[r²SCAN+rVV10] hydroxylated α-Al2O3(1-102) (4.1 terminal OH/nm², 4.1 bridging OH/nm²), C atom (bonded to O and 2 C; one of 2 alike) of intact adsorbed acetylacetone (enol), 0.82 nm⁻² coverage (remark: at best metastable, as a reacted form is lower): d(C–O) = 1.26 Å, minimum bond distance r_min(C–C) = 1.41 Å, longest C–C bond length = 1.49 Å, height along the surface normal, measured from the adsorbate-free slab's topmost heavy atom = 1.2 Å
[PBEsol at r²SCAN's lattice] o-HfO2 (Pca21, #29), Si–C defect pair (Si_Hf–C_O), charge state +1, 4-fold coordinated O site, C1 symmetry: carbon–oxygen bond distance in the defect center = 1.419 Å, ⟨d(Si–O)⟩ over 3 O neighbors of the defect Si = 1.679 Å